## InRh2La2 in P4/mbm
DFT (r2SCAN) results
density of states within about 0.4 eV of the Fermi energy: 0.597 states/eV per atom

## CoRu5Ta2 in P4/mmm, Nb substitutional on Ta (next to 4 Co and 8 Ru), 25% Nb-doped
HSEsol results
density of states within about 0.4 eV of the Fermi energy: 0.818 states/eV per atom